Calculated properties

formula & space group & case & functional & remark & result & measured \\
\hline
GaVO4 & C2/m & on the lattice of AlVO4 & M05-2X & - & calculated smallest direct gap 7.319 eV & - \\
tetragonal SrBaSi & No. 131 & - & PBEsol & - & elastic constant C44 8.43 GPa; Poisson's ratio (Hill average) 0.291; longitudinal speed of sound in a polycrystal 3.379 km/s; transverse speed of sound in a polycrystal 1.835 km/s; elastic Debye temperature 180.9 K & - \\
orthorhombic NbPt & No. 51 & - & PET-OMAD-S (machine-learned potential) & - & volume 15.9 Å³ per atom & - \\
orthorhombic Zr$_{5}$Sn & No. 65 & - & PET-OMat-S (machine-learned potential) & without LO-TO splitting & top optical phonon 180 cm⁻¹ & - \\
orthorhombic Cd$_{2}$Be$_{2}$SSe$_{3}$ & No. 38 & - & PBEsol & - & calculated band gap 1.46 eV & - \\
orthorhombic In$_{3}$GaAl$_{2}$As$_{6}$ & No. 25 & - & PBEsol & - & hole mass (harmonic mean over directions) 0.070 m_e; shear modulus (Hill average) 32.49 GPa; Young's modulus (Hill average) 83.19 GPa; Poisson's ratio (Hill average) 0.280; Vickers hardness (empirical estimate) 4.906 GPa & - \\
tetragonal Mg$_{2}$ScPd$_{3}$ & No. 123 & [110] axis strained uniaxially by +1.5% & TM & - & density of states within about 0.2 eV of the Fermi level 0.476 states/eV per atom & - \\
Y3Sc2In2N7 & R-3m & - & r²SCAN & - & mean electron mass 0.45 electron masses & - \\
trigonal ZnP$_{2}$ & No. 164 & - & RPA@r2SCAN & - & energy of formation 0.14 eV per atom & ZnP2 (phase not stated): formation enthalpy -101.7 kJ/mol (298 K) \\
LiCuInAlTe2S2 & P1 & - & PET-OMAD-S+D3(BJ) (machine-learned potential) & - & energy of formation -0.63 eV per atom & - \\
cubic MgHfF$_{6}$ & No. 225 & - & PBEsol & doubtful & hole mass (harmonic mean over directions) 3.350 m_e & - \\
cubic Na$_{3}$AsS$_{4}$ & No. 217 & - & PET-MAD-S 1.6+D3(BJ) (machine-learned potential) & - & energy of formation -1.02 eV per atom & - \\
rhombohedral NaBiS$_{2}$ & No. 166 & cell parameters taken from NaDyS$_{2}$ & PBEsol & without LO-TO splitting & top optical phonon 268 cm⁻¹ & - \\
rhombohedral FrScSe$_{2}$ & No. 166 & - & HISS & - & bulk modulus 44 GPa & - \\
orthorhombic Sr$_{2}$SiO$_{4}$ & No. 70 & - & r2SCAN+D4 & - & energy of formation -3.28 eV per atom & Sr2SiO4 (phase not stated): formation enthalpy -2304.5 kJ/mol (298 K) \\
Zr2AgIn & P4/mmm & - & LDA & - & volume 19.6 Å³ per atom & - \\